DFT results

At the rVV10 level, a two-dimensional (2D) nanosheet of V2MoTe6 [C2/m, no. 12] (layer count 1) shows a density of states within about 0.2 eV of the Fermi level of 0.446 states/eV per atom.
At the DFT-HSE06 level, a (010) slab of TiAu9 [C2/m, no. 12] (t_film = 8.0 Å) shows a density of states within about 0.2 eV of the Fermi level of 0.427 states/eV per atom.